amorphous InGaZnO4 of low density (4.75 g/cm³), O atom (of a hydroxyl; neighbours Zn at 2.09 Å (which has 4 O), Zn at 2.11 Å (4 O), In at 2.26 Å (6 O); H at 0.975 Å; 0.98 Å from the defect) at interstitial H (charge +1; as a hydroxyl; nearest metals Zn at 2.4 Å, In at 2.5 Å, Zn at 2.6 Å, Ga at 3.3 Å and Ga at 3.7 Å) by HSE06 ΔSCF on r²SCAN geometries (remark: a learned potential made the glass; without the cell's charged background, about 0.2 eV higher per unit of positive charge) => oxygen 1s core-level binding energy minus its mean value in the film without defects 1.53 eV